Compound; Space group; System; Theory; Remark; Result
BaSb2; P2_1/m; under biaxial strain of -1.5% in the (001) plane; DFT-r2SCAN; -; "density of states within about 0.2 eV of the Fermi energy 0.080 states/eV per atom; strain-induced change in total energy 3.045 meV per atom; avg. in-plane stress (+ = tension) -0.901 GPa"
TiMoAl4; F222; -; vdW-DF2; doubtful: it includes the strain energy of another functional's geometry; heat of formation -0.2 eV atom⁻¹
GaAlBN3; P3m1; at 6 GPa; PET-MAD-S 1.6 (machine-learned potential); -; volume 9 A^3/atom
HfZrO4; -; 2D form, uniaxially strained in-plane by +2%, normal to a shortest lattice vector; DFT-PBE; -; ionization potential (IP) 7.7 eV